monoclinic Ni1 Pt1 Ru2 (P2/m), at 5 GPa by DFT-LDA -> density of states within about 0.2 eV of the Fermi energy 1.395 states/eV per atom, average band velocity magnitude at EF 3.245 10⁵ m/s